Compound	System	Functional	Remark	Result
the reaction Hf(N(CH3)2)4* + H* → Hf(N(CH3)2)3* + HN(CH3)2* on Si-terminated HfSi(210) (axes b < c < a)	-	RPBE//rev-vdW-DF2	the saddle is only one stage's, and another may be higher; DFT didn't follow the whole path	transition-state energy relative to the separately adsorbed reactants 0.96 eV
short-circuited CoSi₂(001)/Hf₀.₅Zr₀.₅O₂(001)/CoSi₂(001) capacitor with a ferroelectric Pca2_1 film and Si-terminated electrodes	8 cation planes thick, ordered alloy, fluorite-type CoSi2 strained to fit the film, abrupt single-domain model, polarization counted from cubic fluorite, with 1/2 O removed and 1/2 F added for each outermost cation at its top interface, polarized toward the top interface	RPBE on r2SCAN+rVV10 geometries	not checked against measurements; the electrode is strained by up to 5.1%; includes any change in the interface's reconstruction	energy change from the stoichiometric interface (relative to O2 and F2 at 0 K, uncorrected) 0.31 eV per O replaced
monoclinic hafnium(IV) oxide	O vacancy defect next to S replacing O, charge -1, spin 1/2, on the O site with 3 Hf at a mean 2.08 Å and the O site with 3 Hf at a mean 2.08 Å, about C1 symmetry, nucleus: Hf with 5 O at 2.12 to 2.37 Å and 1 S at 2.37 Å, with the most spin	HSE06 hybrid DFT	hardly checked against measurements for such a metal; this charge is never the stable one; the orbital term is left out, and may be large; the isotropic part lacks core polarization	isotropic component of the ¹⁷⁷Hf hyperfine tensor 12.1 MHz; ¹⁷⁷Hf anisotropic hyperfine parameter b (A∥ = a + 2b) -7.59 MHz
N_O + F near the interface of amorphous SiO₂ on amorphous InGaZnO₄	3.0 Å into the amorphous InGaZnO4 from interface 1	HISS	one site in one model; not checked against measurements	energy gain on capture of a free F atom (positive if bound), Fermi level at the a-InGaZnO₄ conduction band minimum 3.55 eV